DFT results

| Formula | Space group | Case | Functional | Surface energy per unit area [J m⁻²] |
|---|---|---|---|---|
| PbSnS2 | C2/m | (010) surface, 10.3 Å film | DFT (r2SCAN) | 0.37 |